Calculated properties

Q: What does ωB97M-V//ωB97X-D3(BJ) give for the gas-phase dissociative ionization e⁻ + Zn(Me-amd) → Zn + Me-amd⁺ (rearranged) + 2 e⁻ (Me-amd: N,N'-dimethylacetamidinato) (remark: not checked against measurements)?
A: The 0 K thermochemical limit for the reaction is 9.30 eV.

Q: What does CCSD(T)//ωB97X-D3(BJ) give for the gas-phase dissociative ionization e⁻ + Hf(OEt)2 → Hf(OEt) + OEt⁺ (rearranged) + 2 e⁻ (remark: not checked against measurements)?
A: The 0 K thermochemical limit for the reaction is 11.60 eV.